[hybrid DFT (HSE06)] beta-Ge3N4 in P63/m, +1% biaxial strain in the (11-20) plane: calculated minimum direct band gap = 3.716 eV, strain energy per atom = 2.686 meV per atom, average in-plane stress (tensile positive) = 3.626 GPa
[MACE-MPA-0 (machine-learned potential)] CsLuO2 in R-3m (remark: without LO-TO splitting): ω_max(Γ) = 456 1/cm
[mBJ] Be2Zn3S5 in R3m, uniaxial strain ∥ [0001]: +1.2%: calculated VBM–CBM gap = 3.98 eV
[rev-vdW-DF2] PdGeSe4 in P2/m, under biaxial strain of +1% in the (100) plane: D(E) averaged from about 0.2 eV below to about 0.2 eV above E_F = 0.305 states/eV per atom, strain energy per atom = 1.896 meV per atom, average in-plane stress (tensile positive) = 1.341 GPa
[PBEsol+DMFT] Co2Ag2CuIr in C2/m: highest long-lived on-site d-electron moment in the paramagnetic (PM) phase = 1.477 μ_B, maximum short-time (τ = 0) d-shell moment = 1.825 μ_B, quasiparticle mass enhancement factor m*/m_b = 3.080
[DFT (r2SCAN)] Sr2Mg2ZnIn3Si4 in Cm: K_0 = 47 GPa
[DFT (r2SCAN)] In4GaB2P7 in Imm2, +2% biaxial strain in the (010) plane: mean atomic volume = 20.9 Å³ per atom
[DFT (PBEsol)] ordered W0.5Mo0.5O3, isolated sheet, +1.6% in-plane biaxial strain (remark: doubtful): ionization energy = 8.28 eV
[DFT (r2SCAN)] KYIn2Cl6 in R3, +3% [1-100]/[0001] shear strain: strain energy per atom = 0.536 meV per atom, shearing stress = 0.177 GPa
[HSE06+D3(BJ)] TiP4 in Cmmm: mean atomic volume = 15.1 Å³ per atom
[HSE06@PBE] ZnAl2GeN4 in Pm, keeping the ZnAl2SnN4 lattice: calculated minimum direct band gap = 2.468 eV
[DFT (PBEsol)] CsMg4SbAs2 in P4/mmm: lowest optical-branch frequency at the BZ center (negative for an imaginary mode) = 35.54 1/cm
[PET-OMat-S (machine-learned potential)] CaAuZn2Ge in I4mm: K_0 = 67 GPa
[HISS] Co2Ga2Se5 in P-3m1, external pressure of 4.5 GPa: calculated VBM–CBM gap = 0.00 eV
[DFT (r2SCAN)] ordered In0.75Al0.25Sb in P2/m: mean atomic volume = 27.1 Å³ per atom
[DFT-LDA] Li2MoF6 in P312, under biaxial strain of -1% in the (0001) plane: D(E) averaged from about 0.2 eV below to about 0.2 eV above E_F = 0.859 states/eV per atom, near-E_F spin polarization = 100 %, highest spin magnetic moment among all atomic sites = 1.612 μ_B
[DFT (r2SCAN)] In2YAl2N5 in I-4m2: electron effective mass m* = 0.20 mₑ
[DD-RSH-CAM] K3Ca2F7 in I4/mmm: calculated minimum direct band gap = 12.47 eV, median of the optical transition energies = 23.96 eV
[DFT (PBEsol)] Au2CuSb in P4/mmm: E_f = 0.06 eV/atom
[DFT (PBEsol)] Ir7Ni3 in C2/m, biaxially strained by +2.25% in the (001) plane, cell otherwise fixed: D(E) averaged from about 0.2 eV below to about 0.2 eV above E_F = 1.606 states/eV per atom, near-E_F spin polarization = 1.63 %, highest spin magnetic moment among all atomic sites = 0.381 μ_B, strain energy per atom = 29.17 meV per atom, average in-plane stress (tensile positive) = 15.25 GPa
[PET-MAD-S 1.6 (machine-learned potential)] In3Ga2PSb4 in Imm2: lowest optical-branch frequency at the BZ center (negative for an imaginary mode) = 35.64 1/cm
[MACE-MPA-0 (machine-learned potential)] Zr3Fe2Cu in P4/mmm: mean atomic volume = 16.6 Å³ per atom
[r2SCAN+rVV10] SrMgSCl2 in P2/m: electron effective mass m* = 0.40 mₑ
[SCAN+rVV10] ordered Mg0.5Zn1.5La in P4/mmm, +1.5% [110]/[001] shear strain: D(E) averaged from about 0.2 eV below to about 0.2 eV above E_F = 0.763 states/eV per atom